DFT results

According to r2SCAN meta-GGA, a neutral Pd-site vacancy (V_Pd) in rhombohedral PtPd3Ga4 [R3] (vs. pure elements, 32 atoms/cell) has a ΔE_f of 1.6 eV.
According to DFT-LDA, a neutral W interstitial (W_i) in monoclinic TaW3S7Se [Cm] (vs. pure elements, 24 atoms/cell) (remark: doubtful: it includes the strain energy of another functional's geometry) has a ΔE_f of 1.3 eV.
At the MACE-MPA-0 (machine-learned potential) level, a neutral Te interstitial (Te_i) in Te-I (vs. pure elements, 27 atoms/cell) (remark: doubtful: it relaxed to a cell whose proportions differ from the given one's by over 8%) shows a ΔE_f of 1.9 eV.
At the DFT (PBEsol) level, a neutral Cl-on-Br antisite in RbTlClBr [P4/mmm] (32-atom cell, from the pure elements) shows a ΔE_f of -0.3 eV.
At the r2SCAN meta-GGA level, a neutral H interstitial (H_i) in monoclinic HCrO2 [Cc] (vs. pure elements, 32 atoms/cell) shows a ΔE_f of 2.3 eV.
According to DFT (PBEsol), a neutral Si interstitial (Si_i) in tetragonal Mg2IrSi2 [P4/mbm] (vs. pure elements, 40 atoms/cell) has a ΔE_f of 0.4 eV.
At the DFT-LDA level, a neutral As vacancy (site 6 of 8) in GaAl3As4 [R3m] (48-atom cell, from the pure elements) (remark: doubtful: it includes the strain energy of another functional's geometry) shows a ΔE_f of 4.1 eV.
According to r2SCAN meta-GGA, a neutral Cu vacancy (9-fold site) in La3Cu3Al [P21/m] (28-atom cell, from the pure elements) has a ΔE_f of 0.8 eV.